WSiC2 (space group P3m1), neutral Si_W (site 2 of 2), biaxially strained by -0.5% in the (0001) plane (ordered-cell indices), supercell of 32 atoms, chemical potentials of the pure elements / PBEsol / formation energy: -0.50 eV
tr6-CaSi2, La_Ca, 1 in every 8 substituted / MACE-MPA-0 (machine-learned potential) / substitution energy: -0.39 eV